Calculated properties

FeCo5Ni2 (I4/mmm), (100) surface, 3.5 Å film / PBEsol+DMFT / largest lasting moment of a d shell in the paramagnet 2.781 μB / largest instantaneous moment of a d shell 2.916 μB
NbSnS3Se (Pm) / PBEsol+DMFT / largest lasting moment of a d shell in the paramagnet 0.215 μB / largest instantaneous moment of a d shell 1.674 μB / mass enhancement of the quasiparticles 1.128
TaMn5Al4 (P4/mmm) / PBEsol+DMFT / largest lasting moment of a d shell in the paramagnet 2.289 μB / largest instantaneous moment of a d shell 2.760 μB
MoO2, (110)-oriented slab, around 10 angstroms thick, outermost oxygen swapped out for sulfur / PBEsol+DMFT / largest lasting moment of a d shell in the paramagnet 0.266 μB / largest instantaneous moment of a d shell 1.721 μB / mass enhancement of the quasiparticles 1.213
δ-AuSn (P63/mmc), substitutional Ni on the Au site (Ni_{Au}), substitution level 1/16 / PBEsol+DMFT / largest lasting moment of a d shell in the paramagnet 0.043 μB / largest instantaneous moment of a d shell 0.949 μB
CaRuO4 (I41) / PBEsol+DMFT / largest lasting moment of a d shell in the paramagnet 1.267 μB / largest instantaneous moment of a d shell 1.950 μB
Ti2FeIr (Fm-3m), Ni substituting for Fe, 1 in 8 / PBEsol+DMFT / largest lasting moment of a d shell in the paramagnet 0.889 μB / largest instantaneous moment of a d shell 1.872 μB
Ti2RhNiSb2 (R3m) / PBEsol+DMFT / largest lasting moment of a d shell in the paramagnet 0.365 μB / largest instantaneous moment of a d shell 1.661 μB / mass enhancement of the quasiparticles 1.214
La3MnRu5Sb6 (P2), long dopant–dopant distance / PBEsol+DMFT / largest lasting moment of a d shell in the paramagnet 3.406 μB / largest instantaneous moment of a d shell 3.575 μB
TiSnS4 (P-3m1) / PBEsol+DMFT / largest lasting moment of a d shell in the paramagnet 0.032 μB / largest instantaneous moment of a d shell 1.389 μB
Pd3NiS4 (P42/m) / PBEsol+DMFT / largest lasting moment of a d shell in the paramagnet 0.146 μB / largest instantaneous moment of a d shell 0.995 μB
RbNiInCl6 (11-20) (P312), 6.3 Å slab / PBEsol+DMFT / largest lasting moment of a d shell in the paramagnet 1.897 μB / largest instantaneous moment of a d shell 1.925 μB